Simulation summary

## hydroxylated m-ZrO2(-111) surface (4.5 bridging OH/nm²), reaction Mo(MeCp)(CO)2(NO) → Mo(MeCp)(CO)(NO)* + CO (Mo(MeCp)(CO)2(NO) = dicarbonyl(methylcyclopentadienyl)(nitrosyl)molybdenum), A = 1.33 nm², P = 10 Pa
transition-state theory on rev-vdW-DF2//r2SCAN+rVV10 results
remark: this method missed its lab check on sticking probabilities; a lower path may exist
base-10 logarithm of the per-site net rate in s⁻¹ at 150 °C, assuming no competing reactions: -5.2
base-10 logarithm of the per-site net rate in s⁻¹ at 250 °C, assuming no competing reactions: -4.6
base-10 logarithm of the per-site net rate in s⁻¹ at 350 °C, assuming no competing reactions: -4.2
base-10 logarithm of the per-site net rate in s⁻¹ at 450 °C, assuming no competing reactions: -3.9

## methyl-terminated amorphous SiO2 with residual OH (2.8 Si-CH3 and 1.4 OH per nm²), a model of SiOCH, reaction MoOF4 → MoOF3* + F* (opening one of the surface's Si-O bonds), A = 1.45 nm², P = 10 Pa
transition-state theory on rev-vdW-DF2//r2SCAN+rVV10 results
remark: this method missed its lab check on sticking probabilities; a higher saddle may lie on the way; one patch of a glass that a learned potential made; the product can fall back, so it assumes a further step that takes 1 s; the slab may have a lower form; with estimated vibrations
base-10 logarithm of the per-site net rate in s⁻¹ at 150 °C, assuming no competing reactions: -14.6
base-10 logarithm of the per-site net rate in s⁻¹ at 250 °C, assuming no competing reactions: -14.5
base-10 logarithm of the per-site net rate in s⁻¹ at 350 °C, assuming no competing reactions: -14.4
base-10 logarithm of the per-site net rate in s⁻¹ at 450 °C, assuming no competing reactions: -14.3

## clean W(110) surface, reaction MoO2Cl2 → MoO2Cl* + Cl* at a full inhibitor layer of dichlorodimethylsilane (bound by SiMe2Cl2 → SiC2H6* + 2 Cl*; 2.0 per nm²), less one molecule per cell,, A = 1.48 nm², P = 10 Pa
transition-state theory on rev-vdW-DF2//r2SCAN+rVV10 results
remark: not checked against measurements; the product can fall back, so it assumes a further step that takes 1 s; with estimated vibrations
base-10 logarithm of the per-site net rate in s⁻¹ at 250 °C, assuming no competing reactions: -2.8
base-10 logarithm of the per-site net rate in s⁻¹ at 400 °C, assuming no competing reactions: -2.2
base-10 logarithm of the per-site net rate in s⁻¹ at 550 °C, assuming no competing reactions: -1.8

## clean Cu(111) surface, reaction Ru(EtCp)2 → C14H17Ru* + H* (by C-H scission; Ru(EtCp)2 = bis(ethylcyclopentadienyl)ruthenium) at a full inhibitor layer of butylamine (bound by BuNH2 → C4H10N* + ½ H2; 6.1 per nm²), less one molecule per cell,, A = 1.48 nm², P = 10 Pa
transition-state theory on rev-vdW-DF2//r2SCAN+rVV10 results
remark: not checked against measurements; an unconfirmed saddle; assumes that the H is carried off; with estimated vibrations
base-10 logarithm of the per-site net rate in s⁻¹ at 150 °C, assuming no competing reactions: -20.3
base-10 logarithm of the per-site net rate in s⁻¹ at 250 °C, assuming no competing reactions: -16.6
base-10 logarithm of the per-site net rate in s⁻¹ at 350 °C, assuming no competing reactions: -14.0

## clean Ru(0001) surface, reaction RuCpEt(CO)2 → C9H9O2Ru* + H* (by C-H scission; RuCpEt(CO)2 = dicarbonyl(cyclopentadienyl)(ethyl)ruthenium) at a full inhibitor layer of acetylacetone (enol) (bound by Hacac → C5H7O2* + ½ H2; 2.5 per nm²), less one molecule per cell,, A = 1.57 nm², P = 10 Pa
transition-state theory on optB88-vdW//r2SCAN+rVV10 results
remark: not checked against measurements; assumes that the H is carried off; with estimated vibrations
base-10 logarithm of the per-site net rate in s⁻¹ at 150 °C, assuming no competing reactions: 2.1
base-10 logarithm of the per-site net rate in s⁻¹ at 250 °C, assuming no competing reactions: 1.1
base-10 logarithm of the per-site net rate in s⁻¹ at 350 °C, assuming no competing reactions: 0.5

## clean Mo(110) surface, reaction Mo(CO)6 → Mo(CO)5* + CO* at a full inhibitor layer of butanoic acid (bound by nPrCOOH → C4H7O* + O* + ½ H2; 3.9 per nm²), A = 1.54 nm², P = 10 Pa
transition-state theory on rev-vdW-DF2//r2SCAN+rVV10 results
remark: not checked against measurements; an unconfirmed saddle; the inhibitors move aside, over an unknown barrier; with estimated vibrations
base-10 logarithm of the per-site net rate in s⁻¹ at 150 °C, assuming no competing reactions: -23.1
base-10 logarithm of the per-site net rate in s⁻¹ at 250 °C, assuming no competing reactions: -19.4
base-10 logarithm of the per-site net rate in s⁻¹ at 350 °C, assuming no competing reactions: -16.9

## amorphous HfO2 surface bearing 6.7 OH groups per nm², reaction O-H* + MoO2Cl2 → O-MoO2Cl* + HCl, A = 1.19 nm², P = 10 Pa
transition-state theory on ωB97M-V//r2SCAN+rVV10 results
remark: r2SCAN+rVV10 missed its lab check on sticking probabilities; a lower path may exist; one patch of a glass that a learned potential made; with estimated vibrations
base-10 logarithm of the per-site net rate in s⁻¹ at 150 °C, assuming no competing reactions: 4.2
base-10 logarithm of the per-site net rate in s⁻¹ at 250 °C, assuming no competing reactions: 4.2
base-10 logarithm of the per-site net rate in s⁻¹ at 350 °C, assuming no competing reactions: 4.2
base-10 logarithm of the per-site net rate in s⁻¹ at 450 °C, assuming no competing reactions: 4.1

## amorphous Si3N4 with 4.3 NH2 and 4.3 NH per nm², reaction RuO4 → RuO4* (in which the surface's Si-N bond parts) at a full inhibitor layer of trichloro(propyl)silane (bound by Si(nPr)Cl3 + H* → SiC3H7Cl2* + HCl; 2.6 per nm²), less one molecule per cell,, 1.16 nm² cell, gas at 10 Pa
transition-state theory on HSE06-D3(BJ)//r2SCAN+rVV10 results
remark: not checked against measurements; a structure isn't fully relaxed; from a constrained structure, not a true saddle; its edge-sharing tetrahedra may be unusually reactive; its electronic state is in doubt; one patch of a glass that a learned potential made; the final products' energy is unknown; the slab has a lower form; with estimated vibrations
base-10 logarithm of the per-site net rate in s⁻¹ at 150 °C, assuming no competing reactions: -38.8
base-10 logarithm of the per-site net rate in s⁻¹ at 250 °C, assuming no competing reactions: -31.3
base-10 logarithm of the per-site net rate in s⁻¹ at 350 °C, assuming no competing reactions: -26.1

## a-MoO3 with 4.1 OH/nm² (Mo native oxide model), reaction MoO2Br2 → MoO2Br* + Br*, A = 1.46 nm², P = 10 Pa
transition-state theory on r2SCAN+rVV10 results
remark: this method missed its lab check on sticking probabilities; from a constrained structure, not a true saddle; one patch of a glass that a learned potential made; the product can fall back, so it assumes a further step that takes 1 s; with estimated vibrations
base-10 logarithm of the per-site net rate in s⁻¹ at 150 °C, assuming no competing reactions: -7.9
base-10 logarithm of the per-site net rate in s⁻¹ at 250 °C, assuming no competing reactions: -9.1
base-10 logarithm of the per-site net rate in s⁻¹ at 350 °C, assuming no competing reactions: -9.9
base-10 logarithm of the per-site net rate in s⁻¹ at 450 °C, assuming no competing reactions: -10.4

## amorphous Al2O3 surface bearing 7.2 OH groups per nm², reaction O-H* + SiMe3Cl → O-SiMe3* + HCl (SiMe3Cl = chlorotrimethylsilane), A = 1.11 nm², P = 10 Pa
transition-state theory on ωB97M-V//r2SCAN+rVV10 results
remark: r2SCAN+rVV10 missed its lab check on sticking probabilities; a lower path may exist; one patch of a glass that a learned potential made; other bonds change too; the slab has a lower form
base-10 logarithm of the per-site net rate in s⁻¹ at 150 °C, assuming no competing reactions: 0.1
base-10 logarithm of the per-site net rate in s⁻¹ at 250 °C, assuming no competing reactions: -0.2
base-10 logarithm of the per-site net rate in s⁻¹ at 350 °C, assuming no competing reactions: -0.4
base-10 logarithm of the per-site net rate in s⁻¹ at 450 °C, assuming no competing reactions: -0.5

## AlN(0001) with every outermost Al atom capped, 75% by NH2 and 25% by NH3, reaction RuCpEt(CO)2 → Ru(C5H5)Et(CO)* + CO (RuCpEt(CO)2 = dicarbonyl(cyclopentadienyl)(ethyl)ruthenium), A = 1.00 nm², P = 10 Pa
transition-state theory on r2SCAN+rVV10 results
remark: this method missed its lab check on sticking probabilities; a lower path may exist; the polar slab has an unscreened field
base-10 logarithm of the per-site net rate in s⁻¹ at 150 °C, assuming no competing reactions: -19.4
base-10 logarithm of the per-site net rate in s⁻¹ at 250 °C, assuming no competing reactions: -15.7
base-10 logarithm of the per-site net rate in s⁻¹ at 350 °C, assuming no competing reactions: -13.1
base-10 logarithm of the per-site net rate in s⁻¹ at 450 °C, assuming no competing reactions: -11.3

## amorphous Ta2O5 surface bearing 4.7 OH groups per nm², reaction O-H* + hexyne → O-(hexyne·H)* (hexyne = 3-hexyne), A = 1.27 nm², P = 10 Pa
transition-state theory on rev-vdW-DF2//r2SCAN+rVV10 results
remark: this method missed its lab check on sticking probabilities; a lower path may exist; one patch of a glass that a learned potential made; the saddle may be that of another motion; the slab has a lower form
base-10 logarithm of the per-site net rate in s⁻¹ at 150 °C, assuming no competing reactions: -8.3
base-10 logarithm of the per-site net rate in s⁻¹ at 250 °C, assuming no competing reactions: -7.0
base-10 logarithm of the per-site net rate in s⁻¹ at 350 °C, assuming no competing reactions: -6.1
base-10 logarithm of the per-site net rate in s⁻¹ at 450 °C, assuming no competing reactions: -5.4